Relaxed structures from a DFT study of an As vacancy near the interface of Al2O3 on As-terminated In0.5Ga0.5As(001)

They can include metastable forms and reference structures, such as a clean host or a free molecule. Learned potentials proposed many of the starting structures, and made any amorphous part.

A periodic cell (Al58As55Ga24H4In24O81, charge -2, net moment 1 μB), relaxed in HSE06:
246
Lattice="11.849 0 0 0 11.7451 0 -0.5169 -0.4714 31.2563" pbc="T T T"
As 0.923 0.802 0.234
As 7.921 2.112 0.232
As 4.137 4.772 0.213
As 8.089 7.781 0.277
As 10.653 4.882 0.395
H 5.257 5.786 0.393
As 0.647 6.571 0.504
As 3.433 9.374 0.641
As 9.558 9.731 0.681
In 11.802 2.821 1.608
In 5.748 8.778 1.619
Ga 2.623 11.501 1.63
In 5.688 2.97 1.718
Ga 8.485 0.045 1.795
Ga 2.613 5.805 1.913
Ga 8.989 5.968 1.863
In 11.652 8.655 1.939
As 4.081 1.337 3.041
As 10.076 1.424 3.116
As 7.364 4.452 3.116
As 4.161 7.255 3.238
As 1.39 4.237 3.321
As 1.37 10.174 3.335
As 7.2 10.232 3.263
As 10.1 7.307 3.541
Ga 8.675 2.862 4.598
Ga 2.815 2.808 4.675
In 5.706 5.763 4.725
In 11.573 11.669 4.722
In 5.572 -0.058 4.75
Ga 2.782 8.706 4.774
Ga 8.628 8.79 4.822
In 11.704 5.738 4.886
As 1.396 1.405 6.101
As 7.317 1.386 6.093
As 4.158 4.252 6.186
As 9.999 4.26 6.187
As 7.24 7.276 6.215
As 10.044 10.199 6.243
As 1.407 7.304 6.308
As 3.99 10.249 6.295
Ga 8.711 -0.031 7.649
Ga 8.645 5.765 7.639
In 11.596 2.749 7.65
In 5.782 2.816 7.659
Ga 2.767 5.734 7.659
In 5.646 8.757 7.703
Ga 2.507 -0.032 7.827
In 11.675 8.818 7.879
As 4.2 1.336 9.089
As 1.41 4.223 9.083
As 7.354 4.271 9.131
As 4.043 7.246 9.145
As 10.037 7.175 9.115
As 7.363 10.167 9.093
As 10.253 1.112 9.176
In 0.772 10.878 9.82
Ga 8.811 2.687 10.475
Ga 2.8 2.736 10.555
In 5.68 5.742 10.576
In 11.633 5.664 10.551
Ga 8.774 8.732 10.607
In 5.758 11.583 10.586
Ga 2.562 8.654 10.659
As 1.364 1.119 11.768
As 10.344 10.262 11.796
As 7.405 1.339 12.01
As 10.098 4.126 12.032
As 7.334 7.194 11.995
As 4.206 9.999 12
As 4.144 4.202 12.068
As 1.344 7.053 12.111
Ga 2.816 -0.181 13.264
Ga 8.886 -0.138 13.345
In -0.121 2.591 13.447
Ga 8.678 5.652 13.373
In 11.609 8.66 13.438
In 5.83 2.784 13.522
Ga 2.685 5.564 13.538
In 5.779 8.577 13.588
As 4.164 1.209 14.782
As 9.985 7.096 14.845
As 1.456 10.187 14.788
As 7.489 10.209 14.831
As 7.336 4.366 15.045
As 4.03 7.057 14.957
As 10.166 1.253 15.1
As 1.372 4.08 15.105
Ga 8.816 8.724 16.293
Ga 2.868 8.82 16.269
In 5.693 11.482 16.286
Ga 2.792 2.435 16.424
Ga 8.745 2.864 16.401
In 11.548 5.71 16.407
In 5.557 5.673 16.578
In -0.047 11.444 16.573
As 0.761 7.904 17.464
As 6.599 7.95 17.509
H 8.458 0.288 17.735
As 7.352 1.325 17.727
As 2.143 0.499 17.815
As 4.565 3.456 17.795
As 4.714 9.598 17.849
As 10.677 9.405 17.902
As 9.997 4.502 18.236
H 1.072 7.574 18.912
Al 3.002 3.96 19.441
O 9.62 -0.245 19.75
O 1.408 4.672 19.76
O 6.893 5.899 19.838
Al -0.17 3.754 19.856
Al 6.927 7.844 19.898
O 0 1.965 19.967
Al 8.652 5.712 19.965
Al 1.57 1.047 20.084
Al 7.478 1.739 20.144
O 6.951 9.611 20.199
O 4.522 0.375 20.33
O 8.782 7.487 20.404
Al 10.408 1.053 20.5
O 9.136 2.331 20.527
Al 8.335 10.675 20.507
O 3.825 5.178 20.557
Al 5.619 10.824 20.581
Al 4.519 2.005 20.7
O 2.736 2.513 20.685
O 6.138 2.803 20.699
O 7.126 0.171 20.915
Al 5.484 5.752 20.873
Al 2.136 5.852 21.04
O 5.459 7.515 21.089
O 1.118 -0.107 21.303
O 2.638 7.532 21.41
O 11.157 3.864 21.593
O 8.758 4.963 21.603
O 0.398 6.393 21.606
Al 9.836 8.259 21.659
O -0.313 8.892 21.856
O 9.133 9.888 21.881
Al 9.343 3.325 22.014
Al 4.152 8.328 22.003
O 4.736 10.047 22.001
O 10.498 0.75 22.285
Al 6.196 3.327 22.45
O 6.253 5.131 22.403
Al 1.085 7.859 22.387
Al 0.633 10.406 22.378
O 4.438 2.674 22.473
O 2.003 4.77 22.493
Al 0.205 4.984 22.626
O 7.811 2.563 22.664
Al 2.724 3.19 22.677
Al 7.933 5.896 22.912
O 9.264 7.181 22.986
O 1.92 9.409 23.034
Al 9.728 10.87 23.221
Al 11.429 1.86 23.319
O 1.25 2.446 23.286
Al 4.794 10.994 23.564
O 10.116 3.008 23.673
O 4.105 7.739 23.713
O 5.896 0.759 23.76
O 11.396 10.735 23.831
O 8.466 0.036 24.023
Al 7.472 1.499 24.028
O 3.541 0.531 24.105
O 1.245 7.303 24.081
O 7.081 7.042 24.244
O 6.124 3.165 24.309
O -0.398 5.18 24.311
Al 4.638 1.961 24.424
O 8.326 4.864 24.381
O 6.122 10.015 24.363
O 9.031 9.445 24.52
O 3.23 3.307 24.593
Al 8.794 7.724 24.622
Al 2.579 8.581 24.555
Al 5.383 7.191 24.785
O 3.761 9.986 24.84
Al 9.968 4.296 24.894
O 0.001 1.407 24.987
Al 7.699 10.458 24.953
Al 6.678 4.655 25.088
Al 1.547 2.409 25.183
O 5.102 5.486 25.253
Al 0.824 6.094 25.314
Al -0.125 -0.265 25.4
Al 3.025 -0.277 25.662
O 7.894 1.683 25.815
Al 3.59 4.618 25.797
O 2.48 5.916 25.936
O 1.359 10.76 25.937
O 9.573 6.999 25.954
Al 5.31 9.858 25.984
O 0.998 3.702 26.217
O 2.467 1.321 26.267
O 4.936 2.001 26.252
O 5.318 8.101 26.312
O 2.227 8.452 26.309
O 9.862 3.467 26.448
O 10.336 0.078 26.488
Al 9.514 1.687 26.619
O 7.099 10.26 26.587
O 6.816 4.124 26.74
Al 6.548 2.362 26.756
O 0.299 6.73 26.885
O 4.415 11.127 26.866
Al 10.592 7.563 27.239
O 11.145 9.268 27.263
Al 1.14 9.572 27.34
O 3.497 3.874 27.447
Al 3.493 2.055 27.532
Al 2.14 6.996 27.473
Al 1.114 3.683 27.959
Al 10.629 10.843 27.992
Al 5.198 7.634 28.051
O 3.828 6.542 28.245
Al 9.691 3.729 28.315
Al 6.753 4.869 28.342
Al 7.685 10.037 28.253
O 6.893 2.039 28.415
O 9.372 1.958 28.38
O 6.582 6.602 28.425
O 8.397 8.486 28.378
O 0.467 11.14 28.379
O 1.849 2.148 28.599
O 1.781 8.467 28.648
Al 4.746 11.238 28.634
O 11.358 4.119 28.664
O 1.674 5.315 28.692
O 9.042 11.14 28.699
O 8.458 4.934 28.753
O 10.339 6.771 28.823
O 4.697 9.176 28.774
O 4.453 1.357 28.887
Al 3.612 4.91 28.98
O 6.539 11.187 28.999
Al 8.437 6.888 29.117
Al 7.986 0.826 29.215
O 5.419 4.113 29.199
O 2.976 11.059 29.175
Al 1.55 0.481 29.358
Al -0.103 5.737 29.373
Al 3.057 9.298 29.592
Al 5.669 2.373 29.699
H 9.471 9.491 30.513

A periodic cell (Al58As55Ga24H4In24O81, charge -3), relaxed in HSE06:
246
Lattice="11.849 0 0 0 11.7451 0 -0.5169 -0.4714 31.2563" pbc="T T T"
As 0.902 0.8 0.22
As 7.908 2.124 0.223
As 4.121 4.758 0.2
As 8.075 7.786 0.261
As 10.636 4.876 0.383
H 5.242 5.769 0.388
As 0.633 6.566 0.508
As 3.39 9.365 0.629
As 9.551 9.731 0.668
In 11.779 2.815 1.604
In 5.707 8.776 1.606
Ga 2.59 11.494 1.633
In 5.666 2.959 1.73
Ga 8.476 0.047 1.784
Ga 2.597 5.786 1.913
Ga 8.969 5.966 1.85
In 11.629 8.65 1.952
As 4.045 1.333 3.04
As 10.06 1.422 3.113
As 7.346 4.453 3.108
As 4.141 7.241 3.231
As 7.172 10.234 3.221
As 1.367 4.222 3.318
As 1.35 10.168 3.344
As 10.074 7.295 3.54
Ga 8.658 2.866 4.601
In 5.562 -0.059 4.731
Ga 2.779 2.799 4.698
In 5.685 5.756 4.733
In 11.549 11.663 4.737
Ga 2.755 8.679 4.782
Ga 8.583 8.792 4.796
In 11.695 5.736 4.896
As 1.374 1.387 6.132
As 7.279 1.405 6.079
As 9.991 4.249 6.19
As 4.123 4.26 6.195
As 7.226 7.269 6.21
As 9.963 10.212 6.205
As 1.359 7.319 6.323
As 4.009 10.224 6.267
Ga 8.681 0.004 7.65
Ga 8.639 5.762 7.648
In 11.56 2.727 7.696
In 5.759 2.828 7.666
Ga 2.736 5.756 7.676
In 5.642 8.741 7.721
Ga 2.559 -0.066 7.802
In 11.613 8.925 7.866
As 4.207 1.324 9.098
As 1.402 4.214 9.093
As 7.322 4.29 9.132
As 10.043 7.181 9.086
As 7.363 10.162 9.094
As 10.201 1.108 9.22
As 4.038 7.248 9.175
In 1.049 10.591 9.756
Ga 8.788 2.711 10.445
Ga 2.781 2.705 10.569
In 5.67 5.746 10.587
In 11.642 5.688 10.551
Ga 8.792 8.723 10.604
In 5.771 11.573 10.604
Ga 2.648 8.687 10.761
As 1.338 1.053 11.723
As 10.373 10.267 11.769
As 7.42 1.341 12.016
As 10.111 4.122 12.024
As 7.35 7.181 12.005
As 4.142 4.184 12.074
As 1.381 7.04 12.134
As 4.298 9.989 12.095
Ga 2.823 -0.18 13.253
Ga 8.913 -0.155 13.327
In -0.086 2.57 13.413
Ga 8.701 5.643 13.372
In 11.624 8.658 13.42
In 5.835 2.773 13.52
Ga 2.692 5.54 13.557
In 5.849 8.56 13.646
As 4.168 1.205 14.792
As 1.476 10.175 14.79
As 10.005 7.095 14.851
As 7.541 10.209 14.865
As 7.348 4.358 15.046
As 4.052 7.038 14.977
As 10.192 1.248 15.089
As 1.381 4.056 15.12
Ga 8.862 8.722 16.318
Ga 2.885 8.807 16.273
In 5.71 11.473 16.276
Ga 2.797 2.415 16.438
Ga 8.761 2.849 16.379
In 11.565 5.704 16.404
In 5.583 5.659 16.594
In -0.034 11.432 16.566
As 0.786 7.891 17.48
As 6.618 7.949 17.515
H 8.469 0.283 17.738
As 7.366 1.324 17.719
As 2.149 0.484 17.831
As 4.57 3.431 17.83
As 10.716 9.395 17.933
As 4.734 9.601 17.86
As 9.997 4.508 18.239
H 1.107 7.551 18.925
Al 2.992 3.969 19.441
O 9.623 -0.247 19.756
O 1.402 4.681 19.762
O 6.896 5.899 19.847
Al -0.177 3.76 19.855
Al 6.929 7.846 19.9
O -0.002 1.97 19.969
Al 8.657 5.713 19.964
Al 1.568 1.051 20.087
Al 7.484 1.742 20.13
O 6.953 9.61 20.209
O 4.519 0.392 20.334
O 8.783 7.488 20.409
Al 10.409 1.055 20.5
O 9.138 2.331 20.531
Al 8.331 10.679 20.508
O 3.821 5.188 20.557
Al 5.609 10.828 20.554
Al 4.527 2.034 20.654
O 2.724 2.524 20.696
O 6.156 2.814 20.693
O 7.122 0.176 20.901
Al 5.482 5.754 20.874
Al 2.132 5.861 21.038
O 5.457 7.517 21.092
O 1.111 -0.096 21.313
O 2.634 7.541 21.407
O 11.158 3.863 21.597
O 8.762 4.966 21.606
O 0.395 6.399 21.607
Al 9.834 8.265 21.658
O -0.316 8.898 21.856
O 9.13 9.895 21.885
Al 9.342 3.327 22.015
Al 4.151 8.335 21.996
O 4.73 10.053 21.99
O 10.495 0.754 22.288
Al 6.198 3.329 22.443
O 6.253 5.136 22.405
Al 1.082 7.867 22.382
Al 0.627 10.413 22.38
O 4.443 2.688 22.457
O 2.004 4.777 22.491
Al 2.723 3.189 22.646
Al 0.207 4.987 22.625
O 7.813 2.569 22.67
Al 7.933 5.9 22.908
O 9.261 7.187 22.986
O 1.916 9.417 23.031
Al 9.725 10.882 23.219
Al 11.431 1.869 23.312
O 1.25 2.457 23.277
Al 4.791 11.003 23.55
O 10.117 3.013 23.675
O 4.102 7.747 23.708
O 5.892 0.765 23.757
O 11.39 10.736 23.834
O 8.461 0.041 24.022
Al 7.467 1.506 24.029
O 3.537 0.539 24.095
O 1.243 7.312 24.076
O 7.077 7.047 24.244
O 6.121 3.17 24.306
O -0.4 5.188 24.308
Al 4.633 1.971 24.415
O 8.325 4.871 24.38
O 6.118 10.021 24.353
Al 2.577 8.589 24.55
O 9.026 9.45 24.522
O 3.23 3.31 24.585
Al 8.789 7.728 24.621
Al 5.378 7.196 24.78
O 3.758 9.995 24.83
Al 9.966 4.302 24.895
Al 7.693 10.462 24.946
O 0.009 1.411 24.976
Al 6.673 4.661 25.081
Al 1.552 2.417 25.171
O 5.096 5.492 25.247
Al 0.82 6.105 25.307
Al -0.126 -0.256 25.398
Al 3.023 -0.269 25.653
O 7.889 1.69 25.815
Al 3.584 4.622 25.789
O 2.474 5.92 25.928
O 1.359 10.765 25.928
O 9.57 7.001 25.952
Al 5.304 9.866 25.974
O 4.931 2.007 26.246
O 0.996 3.705 26.208
O 2.464 1.327 26.261
O 5.31 8.109 26.304
O 2.227 8.457 26.303
O 9.858 3.474 26.449
O 10.335 0.092 26.485
Al 9.506 1.697 26.622
O 7.091 10.265 26.579
O 6.811 4.132 26.734
Al 6.541 2.37 26.753
O 0.293 6.743 26.873
O 4.41 11.132 26.859
Al 10.586 7.57 27.237
O 11.14 9.277 27.255
Al 1.136 9.578 27.331
O 3.49 3.88 27.44
Al 3.488 2.061 27.527
Al 2.131 7 27.469
Al 1.111 3.691 27.951
Al 5.188 7.642 28.045
Al 10.625 10.851 27.987
O 3.821 6.548 28.237
Al 7.682 10.041 28.245
Al 9.686 3.736 28.323
Al 6.748 4.881 28.334
O 6.886 2.043 28.409
O 9.366 1.965 28.381
O 6.575 6.614 28.412
O 8.402 8.49 28.361
O 0.465 11.148 28.365
O 1.844 2.154 28.591
O 1.773 8.473 28.638
Al 4.739 11.243 28.628
O 11.357 4.124 28.657
O 8.452 4.945 28.743
O 1.666 5.327 28.681
O 9.035 11.147 28.687
O 10.338 6.776 28.82
O 4.686 9.182 28.768
O 4.449 1.363 28.881
Al 3.608 4.915 28.976
O 6.533 11.186 28.992
Al 8.435 6.897 29.117
Al 7.976 0.831 29.216
O 5.415 4.123 29.189
O 2.971 11.066 29.168
Al 1.543 0.487 29.355
Al -0.11 5.738 29.381
Al 3.045 9.305 29.588
Al 5.662 2.383 29.699
H 9.485 9.481 30.503

A periodic cell (Al58As55Ga24H4In24O81, charge +2, net moment 1 μB), relaxed in HSE06:
246
Lattice="11.849 0 0 0 11.7451 0 -0.5169 -0.4714 31.2563" pbc="T T T"
As 0.932 0.791 0.236
As 7.953 2.1 0.239
As 4.157 4.77 0.215
As 8.112 7.765 0.279
As 10.652 4.876 0.4
H 5.254 5.807 0.402
As 0.658 6.539 0.457
As 3.468 9.377 0.649
As 9.58 9.724 0.642
In 5.804 8.764 1.536
In 11.819 2.82 1.565
In 5.729 2.998 1.643
Ga 2.671 11.521 1.575
Ga 8.517 0.043 1.723
In 11.692 8.645 1.833
Ga 2.617 5.792 1.869
Ga 9.013 5.971 1.867
As 4.118 1.367 2.992
As 10.086 1.432 3.089
As 7.382 4.452 3.106
As 4.181 7.247 3.183
As 7.258 10.209 3.207
As 1.395 4.236 3.306
As 1.392 10.168 3.26
As 10.153 7.342 3.505
In 5.671 -0.024 4.593
Ga 2.867 2.832 4.601
Ga 8.696 2.876 4.55
Ga 2.77 8.679 4.644
In 11.573 11.63 4.598
In 5.715 5.764 4.668
In 11.72 5.76 4.828
Ga 8.654 8.778 4.76
As 1.375 1.401 6.023
As 7.311 1.41 6.058
As 10.029 4.277 6.147
As 4.149 10.16 6.122
As 4.167 4.262 6.157
As 7.277 7.261 6.163
As 10.042 10.245 6.197
As 1.446 7.323 6.275
Ga 3.047 0.215 7.28
Ga 8.644 -0.042 7.567
In 5.782 2.836 7.617
In 11.663 2.829 7.585
Ga 2.766 5.717 7.605
Ga 8.674 5.782 7.587
In 5.75 8.748 7.665
In 11.596 8.773 7.714
As 10.061 1.343 9.022
As 4.181 1.331 9.112
As 1.407 4.267 9.066
As 7.351 4.298 9.099
As 4.157 7.174 9.053
As 10.041 7.205 9.126
As 7.375 10.188 9.085
Ga 2.752 2.794 10.53
Ga 8.722 2.8 10.535
In 11.61 5.66 10.541
In 11.562 11.507 10.457
In 5.708 5.689 10.599
Ga 8.664 8.668 10.588
In 5.786 11.576 10.587
Ga 3.034 8.259 10.891
As 1.365 1.257 11.882
As 7.359 1.382 12.017
As 7.282 7.19 12.029
As 4.206 10.046 12.013
As 10.07 10.096 12.049
As 4.123 4.189 12.059
As 10.078 4.174 12.051
As 1.317 7.058 12.093
Ga 2.765 -0.19 13.316
Ga 8.65 5.669 13.421
Ga 8.759 -0.033 13.493
In -0.177 2.693 13.557
In 5.8 2.808 13.579
Ga 2.681 5.563 13.552
In -0.198 8.631 13.563
In 5.767 8.596 13.657
As 4.131 1.215 14.777
As 1.417 10.223 14.824
As 4.001 7.074 14.938
As 9.96 7.102 14.877
As 7.412 10.254 14.9
As 10.122 1.306 15.15
As 1.349 4.153 15.133
As 7.311 4.388 15.066
Ga 8.77 8.742 16.323
Ga 2.845 8.83 16.274
In 5.615 -0.212 16.385
Ga 2.774 2.474 16.423
Ga 8.698 2.91 16.499
In 11.513 5.738 16.482
In 5.511 5.693 16.592
In -0.094 11.485 16.629
As 0.742 7.936 17.469
As 6.57 7.951 17.504
H 8.417 0.296 17.743
As 4.559 3.492 17.732
As 2.132 0.512 17.775
As 7.312 1.338 17.783
As 4.662 9.57 17.836
As 10.642 9.429 17.904
As 9.989 4.481 18.246
H 1.072 7.65 18.918
Al 3.021 3.939 19.444
O 9.622 -0.247 19.728
O 1.419 4.653 19.749
O 6.878 5.903 19.821
O 0.006 1.948 19.945
Al -0.148 3.733 19.871
Al 6.919 7.848 19.911
Al 8.63 5.712 19.976
Al 1.576 1.035 20.071
Al 7.467 1.74 20.227
O 6.948 9.625 20.172
O 4.556 0.332 20.307
O 8.779 7.486 20.39
Al 10.412 1.045 20.499
O 9.141 2.332 20.515
O 3.831 5.159 20.547
Al 8.353 10.667 20.509
O 2.765 2.463 20.588
O 6.083 2.778 20.712
Al 5.664 10.827 20.675
Al 4.494 1.934 20.782
Al 5.477 5.753 20.877
O 7.157 0.159 20.979
Al 2.141 5.833 21.042
O 5.457 7.52 21.085
O 1.136 -0.134 21.271
O 2.644 7.511 21.41
O 11.159 3.857 21.59
O 8.749 4.955 21.596
O 0.402 6.377 21.599
Al 9.847 8.24 21.661
O -0.303 8.876 21.846
O 9.143 9.869 21.871
Al 9.343 3.319 22.011
Al 4.145 8.318 22.019
O 4.75 10.034 22.034
O 10.508 0.745 22.275
O 6.245 5.125 22.397
Al 1.089 7.841 22.392
Al 0.649 10.391 22.364
O 4.4 2.65 22.501
Al 6.174 3.326 22.461
O 2.001 4.76 22.5
O 7.793 2.548 22.63
Al 0.2 4.98 22.633
Al 2.727 3.216 22.807
Al 7.928 5.889 22.918
O 9.271 7.163 22.981
O 1.934 9.389 23.029
Al 9.733 10.836 23.226
Al 11.419 1.845 23.332
O 1.248 2.429 23.322
Al 4.794 10.974 23.598
O 5.896 0.747 23.746
O 10.105 2.999 23.666
O 4.107 7.723 23.723
O 11.411 10.726 23.817
O 8.475 0.019 24.014
Al 7.48 1.478 24.006
O 3.546 0.512 24.131
O 1.239 7.289 24.093
O 7.088 7.039 24.238
O 6.118 3.154 24.309
O -0.394 5.163 24.321
Al 4.647 1.933 24.446
O 8.32 4.85 24.378
O 6.13 10.009 24.386
O 9.043 9.436 24.516
O 3.233 3.299 24.63
Al 8.802 7.713 24.617
Al 2.581 8.564 24.56
Al 5.393 7.185 24.79
Al 9.963 4.288 24.89
O 3.763 9.965 24.86
O -0.032 1.396 25.011
Al 7.712 10.45 24.965
Al 6.679 4.639 25.096
Al 1.521 2.38 25.223
O 5.111 5.48 25.264
Al 0.821 6.081 25.332
Al -0.129 -0.291 25.395
Al 3.023 -0.301 25.68
O 7.907 1.669 25.798
Al 3.605 4.617 25.817
O 1.354 10.744 25.949
O 2.479 5.899 25.952
O 9.581 6.985 25.952
Al 5.32 9.844 26.002
O 0.993 3.68 26.248
O 2.464 1.299 26.288
O 4.95 1.968 26.264
O 5.333 8.087 26.325
O 2.221 8.434 26.316
O 9.867 3.453 26.44
O 10.33 0.039 26.487
Al 9.535 1.665 26.593
O 7.111 10.257 26.602
Al 6.566 2.34 26.745
O 6.82 4.103 26.745
O 0.303 6.691 26.934
O 4.415 11.106 26.887
Al 10.593 7.553 27.235
O 11.151 9.248 27.271
Al 1.139 9.551 27.345
Al 3.509 2.035 27.532
O 3.525 3.853 27.454
Al 2.165 6.989 27.47
Al 1.113 3.65 27.983
Al 10.633 10.824 27.991
Al 5.219 7.617 28.057
Al 9.697 3.712 28.284
Al 6.761 4.839 28.346
O 3.843 6.529 28.255
Al 7.69 10.027 28.263
O 9.383 1.936 28.364
O 6.909 2.031 28.413
O 6.595 6.574 28.442
O 8.386 8.473 28.401
O 0.469 11.117 28.399
O 1.863 2.128 28.621
Al 4.759 11.224 28.645
O 11.356 4.11 28.676
O 1.699 5.276 28.71
O 1.792 8.446 28.66
O 9.056 11.119 28.721
O 8.468 4.908 28.76
O 10.33 6.764 28.824
O 4.718 9.156 28.795
O 4.459 1.339 28.9
Al 3.62 4.892 28.967
O 6.555 11.188 29.018
Al 8.435 6.858 29.084
Al 8.009 0.815 29.186
O 5.429 4.095 29.224
O 2.989 11.042 29.201
Al 1.563 0.46 29.345
Al -0.074 5.752 29.287
Al 3.073 9.279 29.58
Al 5.681 2.353 29.674
H 9.453 9.466 30.464
